| crystal | symmetry | method | result |
|---|---|---|---|
| SrY$_{2}$Al$_{9}$ | #166 | r2SCAN | interband ε2 (0.5 eV) 122; interband ε2 (0.75 eV) 76; interband ε2 (1 eV) 53; interband ε2 (1.25 eV) 46; interband ε2 (1.5 eV) 40; interband ε2 (2 eV) 25 |
| BaCa$_{2}$Pd$_{9}$ | #166 | r2SCAN | interband ε2 (3 eV) 10; interband ε2 (5 eV) 5.1 |
| La$_{4}$CuGe$_{8}$ | #25 | r2SCAN | interband ε2 (0.5 eV) 51; interband ε2 (0.75 eV) 27; interband ε2 (1 eV) 28; interband ε2 (1.25 eV) 24; interband ε2 (1.5 eV) 22; interband ε2 (2 eV) 16 |
| Ca$_{2}$CuSi | #38 | r2SCAN | interband ε2 (3 eV) 9.4; interband ε2 (5 eV) 5.5 |
| In$_{4}$Ga$_{5}$ | #139 | r2SCAN | interband ε2 (0.5 eV) 147; interband ε2 (0.75 eV) 86; interband ε2 (1 eV) 64; interband ε2 (1.25 eV) 45; interband ε2 (1.5 eV) 34; interband ε2 (2 eV) 18 |
| Zr$_{2}$PtGa$_{2}$ | #12 | r2SCAN | interband ε2 (3 eV) 13; interband ε2 (5 eV) 10 |
| LaPd$_{2}$Si$_{2}$ | #129 | r2SCAN | interband ε2 (0.5 eV) 66; interband ε2 (0.75 eV) 40; interband ε2 (1 eV) 25; interband ε2 (1.25 eV) 22; interband ε2 (1.5 eV) 17; interband ε2 (2 eV) 12 |
| V$_{2}$CrCoIr$_{2}$Al$_{2}$ | #115 | r2SCAN | interband ε2 (3 eV) 27; interband ε2 (5 eV) 11 |
| CaZn$_{2}$Ga | #38 | r2SCAN | interband ε2 (0.5 eV) 49; interband ε2 (0.75 eV) 41; interband ε2 (1 eV) 35; interband ε2 (1.25 eV) 32; interband ε2 (1.5 eV) 33; interband ε2 (2 eV) 22 |
| Ba$_{2}$CaAu$_{3}$Sn$_{4}$ | #115 | r2SCAN | interband ε2 (3 eV) 11; interband ε2 (5 eV) 5.2 |
| CaY$_{2}$Cu$_{4}$Ga$_{2}$ | #12 | r2SCAN | interband ε2 (3 eV) 5.4; interband ε2 (5 eV) 6.8 |
| AgBiIn4Se8 | R3m | r2SCAN+rVV10 | interband ε2 (0.5 eV) 2.6; interband ε2 (0.75 eV) 1.4; interband ε2 (1 eV) 0.98; interband ε2 (1.25 eV) 0.97; interband ε2 (1.5 eV) 2.0; interband ε2 (2 eV) 3.4 |